Computed values

| Compound | Functional | Remark | log10(k_1/s⁻¹), forward step, T = 200 °C | log10(k_1/s⁻¹), forward step, T = 300 °C | log10(k_1/s⁻¹), forward step, T = 400 °C | log10 of the reverse rate constant in s⁻¹ at 300 °C, per site at unit coverages |
|---|---|---|---|---|---|---|
| AlCl3F* → AlCl2F* + Cl* on the Al-terminated RuAl(100) surface | harmonic transition-state theory on optB88-vdW//rev-vdW-DF2 | the same calculation in rev-vdW-DF2 missed its lab check on barriers | 10.9 | 11.3 | 11.5 | 10.3 |